Within RPBE, Ta impurity at the fcc Ir Σ9 (114)[1-10] symmetric tilt GB (GB solute coverage = 0.8 atoms nm⁻²) (remark: the same calculation in r2SCAN missed its lab check; a lower structure may exist) is found to have a ΔE_seg of the lowest-energy segregation site vs. the most stable bulk Ir site (negative = favourable) of -0.56 eV.